DFT results

We ran optB88-vdW on Pd4GeSi3 (No. 4) and found that its theoretical band gap is 0.00 eV.

When gamma-HMnO2 (P21/c) (at 4 GPa) is calculated with PBE+U, the electron band mass is 1.56 m₀.

When Sn4PbSe5 (No. 139) (+2.4% biaxial strain in the (001) plane, other dimensions held) is calculated with PBEsol, the average distance from each atom to its closest neighbor is 2.971 Å, the min. Sn–1NN distance is 2.948 Å and the longest Sn–X distance (X = first-shell neighbor) is 3.060 Å.

We ran PBEsol on half-Heusler BiNiLu (remark: doubtful: the gap is so narrow that the bands may be crossed or inverted) and found that its theoretical direct gap Eg,dir is 0.283 eV.